Calculated properties

Formula; System; Method; Remark; Result
reaction of adsorbed Ti(NH2)Cl3 to give adsorbed Ti(HCl)(NH)Cl2 on a slab of TiN(100) terminated by N/Ti; -; r²SCAN+rVV10//rev-vdW-DF2; the same calculation in rev-vdW-DF2 missed its lab check; forward activation barrier from the adsorbed reactant 2.97 eV
product complex (PC) for the silylation TiF4(g) + SiH2Cl2(g) → Ti(SiHCl2)F3(g) + HF(g); calculated as a singlet; ωB97M-V//ωB97X-D3(BJ); not checked against measurements; enthalpy relative to the separated reactants at 298 K 157.5 kJ mol⁻¹
interstitial H in amorphous In-Ga-Zn oxide (In:Ga:Zn = 1:2:1); charge -1, as a hydroxyl whose O is bonded to Ga at 1.89 Å, Ga at 1.99 Å, with the next O 2.12 Å from H; r2SCAN; "a learned potential made the glass; this method's wavenumbers just missed their lab check"; "ω(O-H), harmonic stretch 3479 cm^-1; O-H bond length 0.980 Å; net atomic charge of H from Bader analysis 0.61 e"
α-AlF3(01-12) at its fivefold-coordinated site; reaction Al* + 3 F* + 2 SiH4(g) → Al vacancy + AlH2F(g) + 2 SiH3F(g) at a top Al atom (originally bonded to 5 F), 1.92 nm² slab cell; RPBE//r²SCAN+rVV10; r2SCAN+rVV10 missed its lab check on which materials etch; ΔE_rxn per atom removed (overall reaction) 4.38 eV
aqueous-phase scission of the silicon–oxygen bond in Si(OH)2F-OSi(OH)3 (a molecular model for SiO2) by the OH⁻ ion; 4 extra explicit H2O, [etchant] = 1 M, associative pathway; r²SCAN-D4/SMD//B3LYP-D4; this method missed its lab check; "Δ‡G at 25 °C (greatest increase from the reactants or any preceding local minimum) 37.6 kJ mol⁻¹; log10 of the Eyring rate constant per bond (s⁻¹) at 25 °C and 1 M etchant 6.2"
Al self-diffusion along the Σ3 (112)[1-10] symmetric tilt grain boundary in fcc Al; -; r2SCAN; this method missed its lab check; "VFE of Al 0.59 eV; Al self-interstitial formation energy 0.91 eV"
bare (0001) face of ruthenium; inhibitor layer of p-toluidine (bound by toluidine → C7H8N* + ½ H2), in-plane cell area 1.57 nm²; r²SCAN+rVV10; this method missed its lab check on layers' densities and losses; "reaction energy per newly adsorbed molecule as the surface density rises from 0 to 0.6 molecules/nm² -2.99 eV; reaction energy per newly adsorbed molecule as the surface density rises from 0.6 to 1.3 molecules/nm² -2.85 eV; reaction energy per newly adsorbed molecule as the surface density rises from 1.3 to 1.9 molecules/nm² -2.75 eV; reaction energy per newly adsorbed molecule as the surface density rises from 1.9 to 2.5 molecules/nm² -0.28 eV"
amorphous oxide with a metal composition of In:Ga:Zn = 1:1:2; "Zn atom (with a share of the trapped electrons; neighbours O at 1.95, 2.01 and 2.03 Å; nearest metal In at 2.53 Å; 1.66 Å from the defect) at an O vacancy (charge 0; the missing O was bonded to 2 In and 2 Zn; nearest metals Zn at 1.7 Å, In at 2.2 Å, In at 2.6 Å, Zn at 3.0 Å and Ga at 3.1 Å)"; HSE06 ΔSCF on r²SCAN geometries; "not checked against measurements; a learned potential made the glass"; ΔBE(Zn 2p) relative to the Zn mean in the defect-free film -0.29 eV